formula & space group & system & theory & (0/−1) level relative to the valence band maximum [eV] & (0/−1) level's depth below the conduction band minimum [eV] \\
\hline
Ag2SnTe2Se & Cmc21 & V on Sn's site & HSE06 hybrid DFT & 0.14 & 0.40 \\